Calculated properties

With r2SCAN+D4, we obtain for a 2D sheet of MgCd2Cl6 (space group C2/m, #12) (1-layer slab) a calculated smallest direct gap of 4.883 eV.
Calculations on Sn5S6(010) (space group C2/m, #12) (t_film = 11.2 Å) with DFT-HSE06 yield a calculated smallest direct gap of 1.092 eV.